Simulation summary

bare (110)-oriented molybdenum surface, O atom (in OH; bonded to H, and to 3 Mo of the surface; one of 2 alike) of reacted H2O2 (split into 2 × OH (on Mo)), surface coverage 0.89 nm⁻²
functional: r2SCAN+rVV10
remark: other products may be lower
O–H bond length: 0.96 Å
shortest O–Mo_surf bond distance: 2.14 Å
O-Mo bond length to surface (max): 2.23 Å
vertical position with respect to the top non-H surface atom prior to adsorption: 1.4 Å

amorphous HfO2 surface with OH at an areal density of 6.7 nm⁻², surface O atom (bonded to H and Hf, and to Hf of the adsorbate; level with the adsorbate-free surface's top heavy atom; one of 2 alike) beside intact adsorbed HfI4, surface coverage 0.84 nm⁻²
functional: r2SCAN+rVV10
remark: one small patch, and a learned potential made the glass
O–H bond length: 0.97 Å
O–Hf bond length: 2.18 Å
substrate–adsorbate bond distance d(O–Hf): 2.12 Å

α-Al2O3 (0001) (hydroxylated, bridging OH: 15.3 nm⁻²), surface O atom (bonded to H and Al, and to B of the adsorbate; donating 2 H bonds to O; 0.5 Å above the adsorbate-free surface's top heavy atom) beside intact adsorbed BCl3, surface coverage 0.73 nm⁻²
functional: r2SCAN+rVV10
remark: a bond of the surface opens
O–H bond length: 1.00 Å
O–Al bond length: 2.03 Å
substrate–adsorbate bond distance d(O–B): 1.47 Å
minimum hydrogen–acceptor distance in hydrogen bonds donated to oxygen: 1.74 Å

α-cristobalite SiO2(101) with 2.4 OSiMe3 and 2.4 OH per nm², O atom (in CH2O2; bonded to H and C; donating an H bond to O) of reacted HCOOH (turned into C2H5O2 (with CH3 from the slab, on Si)), coverage 0.61 per nm²
functional: r2SCAN+rVV10
remark: one of several forms of this termination; other products may be lower
O–H bond length: 0.97 Å
O–C bond length: 1.40 Å
length of the hydrogen bond donated to oxygen, measured between H and the acceptor: 2.17 Å
vertical position with respect to the top non-H surface atom prior to adsorption: -0.4 Å

bare (111)-oriented iridium surface, O atom (in H2O; bonded to 2 H, and to Ir of the surface; donating an H bond to O) of reacted H2O2 (split into H2O (on Ir) and O (on Ir)), surface coverage 0.98 nm⁻²
functional: r2SCAN+rVV10
remark: other products may be lower
O–H bond length: 0.97 Å
length of the O-Ir bond to the substrate: 2.25 Å
length of the hydrogen bond donated to oxygen, measured between H and the acceptor: 2.25 Å
vertical position with respect to the top non-H surface atom prior to adsorption: 2.3 Å

bare monoclinic ZrO2(-111), surface O atom (bonded to H and 2 Zr; 0.1 Å above the adsorbate-free surface's top heavy atom) beside reacted acetic acid (split into C2H3O2 (on Zr) and H (on O)), coverage 0.75 per nm²
functional: r2SCAN+rVV10
remark: other products may be lower
O–H bond length: 0.96 Å
smallest bond length d(O–Zr): 2.15 Å
max. O-Zr bond distance: 2.19 Å

bare InP (110) substrate, O atom (bonded to H and C) of intact adsorbed acetic acid, surface coverage 0.68 nm⁻²
functional: r2SCAN+rVV10
O–H bond length: 1.00 Å
O–C bond length: 1.31 Å
vertical position with respect to the top non-H surface atom prior to adsorption: 2.4 Å

(111) facet of MgO, hydroxylated to 13.1 bridging OH per nm², surface O atom (bonded to H and 3 Mg, and to Mg of the adsorbate; 0.1 Å above the adsorbate-free surface's top heavy atom; one of 2 alike) beside the adsorbed product of the step O-H* + MgCp2 → O-Mg(C5H5)* + CpH, surface coverage 1.09 nm⁻²
functional: r2SCAN+rVV10
remark: the product may have lower forms
O–H bond length: 0.96 Å
smallest bond length d(O–Mg): 2.08 Å
max. O-Mg bond distance: 2.17 Å
substrate–adsorbate bond distance d(O–Mg): 2.09 Å

bare (0001)-oriented ruthenium surface, O atom (in OH; bonded to H, and to 3 Ru of the surface) of reacted MeSO3H (split into CH3O2S (on Ru) and OH (on Ru)), surface coverage 0.99 nm⁻²
functional: r2SCAN+rVV10
remark: other products may be lower
O–H bond length: 0.96 Å
shortest O–Ru_surf bond distance: 2.17 Å
O-Ru bond length to surface (max): 2.22 Å
vertical position with respect to the top non-H surface atom prior to adsorption: 1.6 Å

clean (001) face of TiSi2 in the C54 structure, O atom (bonded to H and C, and to Ti of the surface) of intact adsorbed EtCOOH, surface coverage 0.64 nm⁻²
functional: r2SCAN+rVV10
remark: the thin slab distorts; the surface is metastable, as it has a lower form; a bond of the surface opens
O–H bond length: 0.97 Å
O–C bond length: 1.48 Å
length of the O-Ti bond to the substrate: 2.14 Å
vertical position with respect to the top non-H surface atom prior to adsorption: 1.9 Å

hydroxylated rutile SnO2(110), with 4.7 terminal OH and 4.7 bridging OH per nm², surface O atom (bonded to H and 2 Sn; donating an H bond to O; 0.7 Å below the surface's top heavy atom; one of 6 alike)
functional: r2SCAN+rVV10
O–H bond length: 1.00 Å
smallest bond length d(O–Sn): 2.10 Å
max. O-Sn bond distance: 2.11 Å
length of the hydrogen bond donated to oxygen, measured between H and the acceptor: 1.73 Å

amorphous InGaZnO4 with 6.9 OH per nm², O atom (in AlClHO; bonded to H and Al, and to Zn of the surface) of the adsorbed product of the step O-AlCl2* + H2O → O-AlCl(OH)* + HCl (earlier: AlCl3 monomer binds at O-H and loses Cl as HCl), coverage 0.86 per nm²
functional: r2SCAN+rVV10
remark: one small patch, and a learned potential made the glass; the surface is metastable, as it has a lower form; the product may have lower forms
O–H bond length: 0.96 Å
O–Al bond length: 1.79 Å
length of the O-Zn bond to the substrate: 2.16 Å
vertical position with respect to the top non-H surface atom prior to adsorption: -0.4 Å

(0001) face of SiC (4H polytype) bearing one OH per uppermost Si atom, surface O atom (bonded to H and Si, and to Zr of the adsorbate; donating an H bond to O; level with the adsorbate-free surface's top heavy atom; one of 2 alike) beside reacted Zr(NMe2)4 (turned into C8H26N4Zr (with H2 from the slab, on O)), surface coverage 1.02 nm⁻²
functional: r2SCAN+rVV10
remark: an idealized termination; other products may be lower
O–H bond length: 0.97 Å
O–Si bond length: 1.68 Å
substrate–adsorbate bond distance d(O–Zr): 2.77 Å
length of the hydrogen bond donated to oxygen, measured between H and the acceptor: 2.07 Å

OH-terminated β-Ga2O3(010) with 5.8 terminal and 5.8 bridging hydroxyls per nm², O atom (in GaHO; bonded to H and Ga) of the adsorbed product of the step (O)2GaEt* + H2O → (O)2Ga(OH)* + C2H6 (earlier: GaEt3 binds at O-H and loses Et as C2H6, then the grafted group loses Et as C2H6 to another O-H), surface coverage 0.73 nm⁻²
functional: r2SCAN+rVV10
remark: the product may have lower forms
O–H bond length: 0.96 Å
O–Ga bond length: 1.80 Å
vertical position with respect to the top non-H surface atom prior to adsorption: 1.4 Å

bare Si(100), with buckled dimers (p(2×2)), O atom (bonded to H and C) of intact adsorbed acetylacetone (enol), coverage 0.85 per nm²
functional: r2SCAN+rVV10
remark: at best metastable, as a reacted form is lower
O–H bond length: 0.97 Å
O–C bond length: 1.45 Å
vertical position with respect to the top non-H surface atom prior to adsorption: 1.8 Å

hydroxyl-covered wurtzite-type ZnO(0001) bearing 5.6 bridge-bonded OH groups per square nanometer, surface O atom (bonded to H and 2 Zn; accepting an H bond from O; 0.2 Å above the adsorbate-free surface's top heavy atom) beside reacted EtSH (split into C2H5S (on Zn) and H (on O)), surface coverage 0.92 nm⁻²
functional: r2SCAN+rVV10
remark: the slab has an unscreened polarization field; other products may be lower
O–H bond length: 0.96 Å
O–Zn bond length: 2.10 Å
H···A hydrogen-bond length (accepted from O): 1.67 Å